amorphous gallium zinc oxide with an atomic Ga:Zn ratio of 1:1, O atom (of a hydroxyl; neighbours Ga at 1.88 Å (which has 4 O), Zn at 2.00 Å (5 O); H at 0.966 Å; 0.97 Å from the defect) at interstitial H (charge +1; as a hydroxyl; nearest metals Ga at 2.4 Å, Zn at 2.4 Å, Ga at 3.0 Å, Zn at 3.1 Å and Zn at 3.5 Å) by r2SCAN with a full core hole (remark: such values missed their lab check; a learned potential made the glass) → oxygen K-edge absorption threshold shift ΔE relative to the same atom in the absence of the defect 0.69 eV, O K-edge absorption centroid shift relative to the same atom without the defect 0.73 eV
amorphous indium zinc oxide with an atomic In:Zn ratio of 2:1, O atom (of a hydroxyl; neighbours Zn at 1.91 Å (which has 4 O), In at 2.30 Å (6 O); H at 0.976 Å; 0.98 Å from the defect) at interstitial H (charge +1; as a hydroxyl; nearest metals Zn at 2.4 Å, In at 2.6 Å, In at 2.8 Å, In at 2.9 Å and In at 3.0 Å) by r2SCAN with half a core hole (remark: such values missed their lab check; a learned potential made the glass; the structure isn't a minimum in HSE06) → oxygen K-edge absorption threshold shift ΔE relative to the same atom in the absence of the defect 2.08 eV, O K-edge absorption centroid shift relative to the same atom without the defect 1.93 eV
a-InGaZnO (In:Ga:Zn = 1:1:2), O atom (neighbours Ga at 1.85 Å (which has 4 O), Ga at 1.87 Å (4 O), Zn at 1.89 Å (4 O); 3.71 Å from the defect) at an O vacancy (charge 0; the missing O was bonded to 2 Ga and 1 Zn; nearest metals Zn at 1.5 Å, Ga at 1.8 Å, Ga at 2.1 Å, Zn at 3.1 Å and Zn at 3.3 Å) by LAK with a full core hole on r2SCAN geometries (remark: such values missed their lab check; a learned potential made the glass; includes a lasting rearrangement of the glass) → oxygen K-edge absorption threshold shift ΔE relative to the same atom in the absence of the defect -0.05 eV, O K-edge absorption centroid shift relative to the same atom without the defect 0.39 eV
amorphous In2O3, O atom (of a hydroxyl; neighbours In at 2.10 Å (which has 6 O), In at 2.27 Å (6 O), In at 2.48 Å (7 O); H at 0.973 Å; 0.97 Å from the defect) at interstitial H (charge +1; as a hydroxyl; nearest metals In at 2.4 Å, In at 2.4 Å, In at 2.5 Å, In at 2.7 Å and In at 3.5 Å) by LAK with a full core hole on r2SCAN geometries (remark: such values missed their lab check; a learned potential made the glass; the structure isn't a minimum in HSE06) → oxygen K-edge absorption threshold shift ΔE relative to the same atom in the absence of the defect 2.15 eV, O K-edge absorption centroid shift relative to the same atom without the defect 0.89 eV
amorphous In-Ga-Zn oxide (In:Ga:Zn = 4:1:1), O atom (of a hydroxyl; neighbours Ga at 1.92 Å (which has 5 O), In at 2.08 Å (5 O); H at 0.980 Å; 0.98 Å from the defect) at interstitial H (charge +1; as a hydroxyl; nearest metals Zn at 2.3 Å, Ga at 2.5 Å, In at 2.6 Å, In at 3.4 Å and In at 3.4 Å) by r2SCAN with half a core hole (remark: such values missed their lab check; a learned potential made the glass; includes a lasting rearrangement of the glass) → oxygen K-edge absorption threshold shift ΔE relative to the same atom in the absence of the defect 2.23 eV, O K-edge absorption centroid shift relative to the same atom without the defect 1.61 eV
amorphous In-Ga oxide (In:Ga = 2:1), O atom (neighbours Ga at 1.81 Å (which has 4 O), In at 2.13 Å (5 O), In at 2.15 Å (7 O); 2.25 Å from the defect) at an O vacancy (charge +2; the missing O was bonded to 2 In and 2 Ga; nearest metals Ga at 2.2 Å, In at 2.6 Å, In at 2.7 Å, Ga at 2.7 Å and Ga at 3.4 Å) by r2SCAN with a full core hole (remark: such values missed their lab check; a learned potential made the glass) → oxygen K-edge absorption threshold shift ΔE relative to the same atom in the absence of the defect 0.01 eV, O K-edge absorption centroid shift relative to the same atom without the defect -0.45 eV
amorphous Ga-Zn oxide (Ga:Zn = 5:1), O atom (neighbours Ga at 1.84 Å (which has 4 O), Ga at 1.89 Å (4 O), Ga at 1.92 Å (4 O); 2.33 Å from the defect) at an O vacancy (charge +2; the missing O was bonded to 3 Ga; nearest metals Ga at 1.9 Å, Ga at 2.2 Å, Ga at 2.3 Å, Ga at 3.0 Å and Ga at 3.5 Å) by r2SCAN with a full core hole (remark: such values missed their lab check; a learned potential made the glass) → oxygen K-edge absorption threshold shift ΔE relative to the same atom in the absence of the defect 0.89 eV, O K-edge absorption centroid shift relative to the same atom without the defect 0.29 eV
amorphous gallium zinc oxide with an atomic Ga:Zn ratio of 2:1, O atom (of a hydroxyl; neighbours Ga at 1.89 Å (which has 4 O), Ga at 2.14 Å (5 O); H at 0.979 Å; 0.98 Å from the defect) at interstitial H (charge +1; as a hydroxyl; nearest metals Ga at 2.3 Å, Ga at 2.6 Å, Ga at 2.7 Å, Ga at 3.1 Å and Ga at 3.3 Å) by r2SCAN with half a core hole (remark: such values missed their lab check; a learned potential made the glass; includes a lasting rearrangement of the glass) → oxygen K-edge absorption threshold shift ΔE relative to the same atom in the absence of the defect 1.24 eV, O K-edge absorption centroid shift relative to the same atom without the defect 1.01 eV
a-InGaZnO (In:Ga:Zn = 3:2:1), O atom (neighbours Ga at 1.81 Å (which has 4 O), Zn at 2.00 Å (4 O), In at 2.08 Å (5 O); 2.46 Å from the defect) at an O vacancy (charge +2; the missing O was bonded to 1 In, 1 Ga and 1 Zn; nearest metals In at 2.2 Å, Ga at 2.5 Å, Zn at 2.7 Å, Zn at 2.7 Å and In at 3.5 Å) by r2SCAN with half a core hole (remark: such values missed their lab check; a learned potential made the glass) → oxygen K-edge absorption threshold shift ΔE relative to the same atom in the absence of the defect 0.26 eV, O K-edge absorption centroid shift relative to the same atom without the defect -0.18 eV
a-InGaZnO4 (cooling rate 270 K/ps), O atom (neighbours Ga at 1.89 Å (which has 4 O), Ga at 1.91 Å (4 O), Ga at 1.98 Å (4 O); 1.68 Å from the defect) at an O vacancy (charge +2; the missing O was bonded to 1 In and 2 Ga; nearest metals Ga at 1.6 Å, Ga at 2.1 Å, In at 2.3 Å, In at 3.3 Å and Zn at 3.6 Å) by r2SCAN with half a core hole (remark: such values missed their lab check; a learned potential made the glass; includes a lasting rearrangement of the glass) → oxygen K-edge absorption threshold shift ΔE relative to the same atom in the absence of the defect 0.03 eV, O K-edge absorption centroid shift relative to the same atom without the defect -0.43 eV
amorphous Ga-Zn oxide (Ga:Zn = 1:5), O atom (neighbours Zn at 1.84 Å (which has 3 O), Zn at 1.89 Å (4 O), Zn at 1.94 Å (4 O); 2.89 Å from the defect) at an O vacancy (charge 0; the missing O was bonded to 1 Ga and 2 Zn; nearest metals Ga at 1.6 Å, Zn at 1.7 Å, Zn at 2.4 Å, Zn at 2.8 Å and Zn at 2.8 Å) by r2SCAN with a full core hole (remark: such values missed their lab check; a learned potential made the glass) → oxygen K-edge absorption threshold shift ΔE relative to the same atom in the absence of the defect -0.37 eV, O K-edge absorption centroid shift relative to the same atom without the defect 0.02 eV
a-InGaZnO (In:Ga:Zn = 5:1:6), O atom (neighbours Zn at 1.88 Å (which has 3 O), In at 2.06 Å (4 O), In at 2.12 Å (5 O); 2.43 Å from the defect) at an O vacancy (charge +2; the missing O was bonded to 3 In and 1 Ga; nearest metals In at 2.4 Å, In at 2.5 Å, Ga at 2.6 Å, In at 2.8 Å and Zn at 3.4 Å) by r2SCAN with half a core hole (remark: such values missed their lab check; a learned potential made the glass) → oxygen K-edge absorption threshold shift ΔE relative to the same atom in the absence of the defect -0.15 eV, O K-edge absorption centroid shift relative to the same atom without the defect -0.29 eV